{"formula": "thermal ALD of RuAl on Al-terminated RuAl(100) from Ru(Me-amd)2(CO)2, then AlCl3, then H2", "case": "doses: 10 Pa for 2 s then 100 Pa for 10 s then 100 Pa for 10 s, with 5 s purges, Me-amd: N,N'-dimethylacetamidinate", "xc": "a mean-field microkinetic model on optB88-vdW//rev-vdW-DF2 (worse than guessing on published processes)", "remark": "this model missed its lab check; depends on steps whose barriers are unknown; growth from the precursor alone may be false; the precursor already loosens a ligand as it lands; the model has no sink for the precursor's carbon, so any that stays limits growth; self-limited growth, off the film's composition, with solid C favoured", "net Al growth per cycle at 400 °C [atoms/nm²]": 0.0052}
{"formula": "amorphous Al₂O₃ film on amorphous InGaZnO₄", "case": "O atom (bonded to 1 H at 0.98 Å, 1 Ga at 1.92 Å and 2 In at 2.23 to 2.47 Å; bonded to the added H; 5.8 Å into the amorphous InGaZnO4 from the interface) at C on O's site with added H (charge +7; 4.6 Å into the amorphous InGaZnO4 from the interface) in a stack", "xc": "HSE06", "remark": "one small model of the interface; includes a wider rearrangement of the stack; an unsure alignment; atoms move off their sites", "oxygen partial atomic charge (IAO scheme, ground state) [e]": -0.73}
{"formula": "MoS₂ monolayer with an H adatom density of 8.6 nm⁻²", "case": "removal of one surface atom as H2S(g), 1.40 nm² supercell", "xc": "r2SCAN+rVV10", "remark": "not checked against measurements; a rebuilt layer, which a real surface needn't reach; an upper bound", "energy of removal at the most favourable site found, using surface ligands where any are needed [eV]": -0.79}
{"formula": "Ta(NtBu)(NEt2)3 adsorbed on 4H-SiC(0001), with one H on each top Si atom", "case": "coverage 0.64 per nm², intact", "xc": "RPBE-D3//r2SCAN+rVV10", "remark": "not checked against measurements", "energy of adsorption, negative when adsorption is favorable [eV]": -0.82}